First-principles data

the aqueous cleavage of the Si-N bond of SiH(OH)2-NHSiH3 (a cluster model of silicon nitride) by HO2⁻ (keeping its O-O bond), 3 further explicit waters, etchant at 1 mol/L, associative path by LC-ωPBE-D3(BJ)/SMD//B3LYP-D4 (remark: this method missed its lab check; the change with temperature is unreliable; ωB97M-V's Si-N barriers are far below those from measured etch rates) => log10 of the Eyring rate per bond in s⁻¹ (80 °C, 1 mol/L of etchant) 7.6
Hf–O bond cleavage in Hf(OH)3-OHf(OH)3 (a cluster model of HfO2) by HF2⁻ in aqueous solution, 6 further explicit waters, etchant at 1 mol/L, a path on which the metal first binds the new group by r2SCAN-D4/SMD//B3LYP-D4 (remark: this method missed its lab check; the change with temperature is unreliable; the metal has fewer neighbors than in many solids, so may react far more easily than its film; the metal may hold too few waters; ωB97M-V's barriers on metals are below measured ones; forms with a further bridge, which can be much lower, were left out) => log10 of the Eyring rate per bond in s⁻¹ (80 °C, 1 mol/L of etchant) 5.1